crystal	symmetry	case	theory	remark	result
p(2×2) asymmetric-dimer reconstruction of clean Si(100)	-	Si atom (in H2ISi; bonded to 2 H and I, and to Si of the surface) of reacted SiH2I2 (split into H2ISi (on Si) and I (on Si)), coverage = 0.85/nm2	PBEsol ΔSCF on r2SCAN+rVV10 geometries	its lab check passed, but had no case like this; other products may be lower; less sure, as electrons probably drifted into a level that the hole pulls down	Si 2p3/2 XPS binding energy referred to the vacuum level of the surface before adsorption and calibrated to a single measured peak 105.94 eV; Si 2p3/2 BE shift from the substrate signal 1.60 eV
Sn_5 cluster on the clean α-Al2O3(0001) surface	-	not reacted with the substrate	PBEsol	the same calculation in r2SCAN+rVV10 missed its lab check; the flat form isn't level	energy of the heaped or upright form less the flat-lying form 0.06 eV
a-Si3N4 with an areal density of 4.3 per nm² for NH2 and 4.3 per nm² for NH	-	reaction [C11H19O2]* + HfCl4 → Cl* + [C11H19O2]HfCl3 at a full inhibitor layer of 2,2,6,6-tetramethyl-3,5-heptanedione (enol) (bound by Hthd + NH2* → C11H19O2* + NH3; 1.7 per nm²), less one molecule per cell,, cell footprint 1.16 nm², gas pressure set to 10 Pa	transition-state theory on ωB97M-V//r2SCAN+rVV10	not checked against measurements; its edge-sharing tetrahedra may be unusually reactive; one patch of a glass that a learned potential made; the reference layer relaxed to a lower form; the slab has a lower form; with estimated vibrations	log10(k/s⁻¹) from the adsorbed state at 250 °C -13.4
gaseous SiCl(OH)3	-	name: chlorotrihydroxysilane	ωB97M-V//ωB97X-D3(BJ)	the ion is at best metastable	Si(3p) character of the attached electron's orbital after anion fragmentation 32 %; Si(3s) character of the attached electron's orbital after anion fragmentation 28 %; O(2p) character of the attached electron's orbital after anion fragmentation 24 %; H(1s) character of the attached electron's orbital after anion fragmentation 4 %; excess-electron MO character beyond the occupied free-atom AO shells in the dissociated anion 7 %; square root of the mean-square radius of the fragmented anion's excess-electron orbital 1.7 Å
an extra Co atom in organosilicate glass (SiCOH) with one methyl group to each Si	-	Fermi level at mid-gap	PBEsol on r2SCAN geometries	not checked against measurements; the glass is a bond-switching model; a higher charge may be more stable	equilibrium charge state 1 e
gas-phase reaction Hf(vinyl)4 → HfH(vinyl)3 + C2H2	-	-	ωB97M-V	not checked against measurements; the saddle lies below the separated products	enthalpy of activation, ΔH‡, at T = 298 K for one step 169.5 kJ mol⁻¹; ΔG^‡ for one step at 298 K, 1 bar 174 kJ mol⁻¹; ΔG^‡ for one step at 500 K, 1 bar 174 kJ mol⁻¹; ΔG^‡ for one step at 700 K, 1 bar 174 kJ mol⁻¹; entropy of activation at 298 K and 1 bar (one step) -13 J/(mol K)
L12 AgPt3	Pm-3m, no. 221	single-crystalline, specularity parameter p = 0, average over crystal orientations	RPBE + a Boltzmann size-effect model	not checked against measurements; its bulk resistivity comes from a calculation that missed its lab check	resistivity at 295 K for a film thickness of 5 nm 17.8 micro-ohm cm; resistivity at 295 K for a film thickness of 10 nm 14.0 micro-ohm cm; resistivity at 295 K for a film thickness of 20 nm 11.9 micro-ohm cm; resistivity at 295 K for a film thickness of 50 nm 10.6 micro-ohm cm
gaseous Mo(PF3)3	-	name: tris(trifluorophosphine)molybdenum	ωB97M-V//ωB97X-D3(BJ)	-	energy of the relaxed cation relative to the cation at the neutral geometry -0.78 eV; energy change of the anion on relaxation from the neutral geometry -0.21 eV
tungsten-doped R3m InGaZnO4 with a dopant concentration of 3.1×10²¹ cm⁻³ (25% of the indium sites)	-	Ga and Zn on separate crystal planes, periodically arranged neutral dopants, cell fixed to the undoped r2SCAN one, spin-orbit interaction omitted	HSE06 on r2SCAN geometries	not checked against measurements; one dopant per cell can't show mixed charge states; dopant states pin the Fermi level, so the carrier count is an estimate	number of delocalised electrons contributed per dopant 0.02
the gas-phase dissociative ionization e⁻ + AsHBr → AsH⁺ + Br + 2 e⁻	-	-	CCSD(T)//ωB97X-D3(BJ)	not checked against measurements	Eth (thermochemical, 0 K) 12.04 eV
Td-IrNbTe4	-	structure optimized with r2SCAN, axes chosen so that c > b > a	HSE06 + Boltzmann transport with a constant mean free path	the same calculation in r2SCAN missed its lab check; without dispersion, so weakly bound layers or chains may lie too far apart; its Fermi surface is small, so slight doping could change this greatly; this method found a gap on its coarse mesh, which may be false; so anisotropic that a polycrystal's value can lie far from the mean	Hall carrier density at 295 K from the absolute value of the average Hall coefficient 0.0382 ×10²² cm⁻³; Hall mobility at 295 K divided by the mean free path in nm 4.40 cm² V⁻¹ s⁻¹
Rh	Fm-3m	Ru migration by the vacancy mechanism, on Rh's site, paired with a vacancy of Rh	optB86b-vdW on r2SCAN geometries	not checked against measurements	migration energy for three-dimensional diffusion 2.20 eV; highest transition-state energy among the impurity hops, referenced to the ground-state impurity–vacancy complex 2.20 eV; vacancy–solute binding energy, positive for attraction 0.00 eV